Computed values

Br3NbO in P-421m, Vac_{Nb}⁰, 40-atom supercell by r2SCAN+D3(BJ) → total spin moment per cell 1 μ_B, maximum local spin moment 0.415 μ_B
Cl6MoNa3 in P-31c, Vac_{Cl}⁰, 40-atom supercell by r2SCAN+rVV10 → total spin moment per cell 13 μ_B, maximum local spin moment 2.792 μ_B
BaO8Si2U in Cmcm, Vac_{O}⁰ (site 3 of 5), 24-atom supercell by PBEsol+SOC (remark: doubtful: the moment doesn't fit the electron count, so bands are partly filled on this k-mesh) → total spin moment per cell 1.6 μ_B, maximum local spin moment 1.333 μ_B, maximum magnitude of the site-projected orbital moment 1.916 μ_B
CaO4W in C2/c, Mn_{W}, 1-in-4 replacement by rSCAN → total spin moment per cell 1 μ_B, maximum local spin moment 0.892 μ_B
CuSiO3 in Pmma, Al substituting for Si, 25% Al by rVV10 (remark: not the ground state) → total spin moment per cell 3 μ_B, maximum local spin moment 0.502 μ_B
Ruddlesden-Popper Sr2TiO4 in I4/mmm, Y substituting for Sr, 1 in 10 by r2SCAN meta-GGA (remark: doubtful) → total spin moment per cell 0.111 μ_B, maximum local spin moment 0.018 μ_B
MgVO3 in Cmcm, Co substituting for Mg, 1 in 6 by r2SCAN+rVV10 → total spin moment per cell 9 μ_B, maximum local spin moment 2.536 μ_B
thortveitite (Sc2Si2O7) in C2/m, Li substituting for Si, 1 in 6 by N12 → total spin moment per cell 3 μ_B, maximum local spin moment 0.573 μ_B
MnNaO4Rb2 in P21/m, Tc_{Mn}, 1-in-4 replacement by r2SCAN meta-GGA (remark: doubtful: the run may have ended in a false, metastable or unconverged electronic or spin state) → total spin moment per cell 8 μ_B
wolframite-type ScTaO4 in P2/c, Se substituting for Sc, 1 in 4 by r2SCAN meta-GGA → total spin moment per cell 1 μ_B
CuS8Sc5 in F-43m, Vac_{S}⁰ (next to 4 Sc), 28-atom supercell by r2SCAN+D3(BJ)-ATM → total spin moment per cell 0.000 μ_B, maximum local spin moment 0.000 μ_B
AlCoNiRh in I-4m2, Vac_{Ni}⁰, 32-atom supercell by r2SCAN meta-GGA (remark: doubtful) → total spin moment per cell 21.2 μ_B
As2Ga6P3Sb in Pm, Vac_{Ga}⁰ (site 1 of 6), 24-atom supercell by r2SCAN+D3(BJ) (remark: doubtful) → total spin moment per cell 0.926 μ_B
wurtzite GaN, Eu_{Ga}, 1-in-18 replacement by TASK → total spin moment per cell 6 μ_B, maximum local spin moment 6.018 μ_B
Ge3Mg4O16Sn3 in P3m1, Vac_{Mg}⁰ (site 1 of 4), 26-atom supercell by rMGGAC → total spin moment per cell 2 μ_B, maximum local spin moment 0.496 μ_B
S3Se4Zn7 in R3m, P_{Se} (site 2 of 4), 1-in-12 replacement by r2SCAN+rVV10 (remark: doubtful: the moment doesn't fit the electron count, so bands are partly filled on this k-mesh) → total spin moment per cell 0.556 μ_B, maximum local spin moment 0.112 μ_B
Ag2CoAlF7 in Imma, neutral F vacancy (next to 1 Al), 44-atom cell by r2SCAN meta-GGA → total spin moment per cell 13 μ_B, maximum local spin moment 2.717 μ_B
2H-MoTe2 in P63/mmc, Li substituting for Mo, 1 in 8 by N12 (remark: doubtful: the moment doesn't fit the electron count, so bands are partly filled on this k-mesh) → total spin moment per cell 1.62 μ_B, maximum local spin moment 0.377 μ_B
CaO8P2Ti in C2/m, Vac_{P}⁰, 36-atom supercell by r2SCAN meta-GGA → total spin moment per cell 1 μ_B, maximum local spin moment 0.309 μ_B
Pd13Au3 in Amm2, Fe substituting for Pd (site 1 of 7), 1 in 26 by r2SCAN meta-GGA (remark: doubtful) → total spin moment per cell 11.22 μ_B
Br6Cs2TiTl in I4/mmm, Cl_{Br}, 1-in-18 replacement by PBE0 → total spin moment per cell 3 μ_B, maximum local spin moment 0.912 μ_B
CdS4Se2Zn5 in Pm, Bi_{Se} (site 1 of 2), 1-in-4 replacement by HSE06 hybrid DFT (remark: doubtful) → total spin moment per cell 0.001 μ_B, maximum local spin moment 0.000 μ_B
epsilon-InSe in P-6m2, Mo substituting for Se (site 1 of 2), 1 in 16 by r2SCAN+rVV10 → total spin moment per cell 4 μ_B, maximum local spin moment 3.211 μ_B
BrCl2IMn2 in Cm, Vac_{Cl}⁰ (site 1 of 2), 24-atom supercell by r2SCAN+rVV10 → total spin moment per cell 1 μ_B, maximum local spin moment 4.580 μ_B